Computed values

Within PBE+U, VNiAgF6 in P321 is found to have an average volume per atom of 13.0 Å³ per atom. Within PBE+U, NaCoZr2Cl11 in C2/m is found to have an electron effective mass of 1.90 m₀. Within optB86b-vdW, Co3RhFe4 in P4/mmm (at 3 GPa) is found to have a magnetization M of 2.15 Bohr magnetons per atom. cubic strontium hafnate in Pm-3m was studied in DFT (PBEsol), where its calculated bandgap equals 3.67 eV. As measured, it has a band gap of 6.1 eV (cubic perovskite). A nanosheet of Sb2Se2Te (in-plane εxx = εyy = +1.6%) was studied in HSE06@PBE, where its calculated bandgap equals 0.97 eV. Within DFT-LDA, NbScSe4 in P-6m2 is found to have an average volume per atom of 21.9 Å³ per atom. zinc-blende AlP in F-43m (+0.5% biaxial strain in the (110) plane) was studied in DFT (PBEsol), where its average volume per atom equals 20.6 Å³ per atom. Yb2Ti2O7 in Fd-3m (+4.5% biaxial strain in the (001) plane) was studied in PET-OMat-S+D3(BJ) (machine-learned potential), where its strain energy Es equals 53.16 meV atom⁻¹ and its mean in-plane stress (negative in compression) equals 15.68 GPa. Within MACE-MPA-0 (machine-learned potential), SrAl2PbO6 in P4/mmm is found to have a C44 of 68.16 GPa, a ν (Hill average) of 0.300, a vL (polycrystal) of 5.651 km/s, a transverse acoustic velocity vT in polycrystalline form of 3.018 km/s and a Debye temperature ΘD from the average sound velocity of 446.8 K. Within DFT (PBE), MoCrC2 in R-3m (-2% isotropic strain within the (0001) plane) is found to have a unit-cell parameter a of 2.972 Å, a unit-cell parameter c of 14.78 Å, a ρ_calc of 7.576 g/cm^3, an average nearest-neighbor distance ⟨dNN⟩ of 2.090 Å, a shortest Mo–neighbor distance in the first coordination shell of 2.161 Å and a longest center-to-vertex distance in the Mo coordination polyhedron of 2.161 Å. Sr2SbCl in P4/mmm was studied in SevenNet-l3i5 (machine-learned potential), where its average volume per atom equals 34.7 Å³ per atom. Within DFT (PBEsol), TaSiGe2 in P3m1 (remark: doubtful: it includes the strain energy of another functional's geometry) is found to have a ΔEf of 0.66 eV per atom. Tl2Ba2CuO6 (Tl-2201) in I4/mmm ((100) plane strained biaxially by +3%, remaining dimensions unchanged) was studied in DFT-LDA, where its strain energy Es equals 17.71 meV atom⁻¹ and its mean in-plane stress (negative in compression) equals 5.763 GPa. Li5PS4Cl2 in Amm2 (+0.5% isotropic strain within the (001) plane) was studied in DFT (PBE), where its average volume per atom equals 19.2 Å³ per atom. Within DFT (PBEsol), SrHfNi4Si4 in C2/m (-3% biaxial strain in the (010) plane) is found to have a unit-cell parameter a of 9.949 Å, a cell parameter along the b axis of 3.990 Å, a unit-cell parameter c of 7.584 Å, a ρ_calc of 7.301 g/cm^3, an average nearest-neighbor distance ⟨dNN⟩ of 2.350 Å and a shortest Hf–neighbor distance in the first coordination shell of 2.877 Å. Within B3PW91, wurtzite boron nitride (-0.75% isotropic strain within the (0001) plane) is found to have a calculated bandgap of 6.97 eV. Experimentally, unstrained BN (phase not stated) has a band gap of 6.4 eV (300 K, indirect).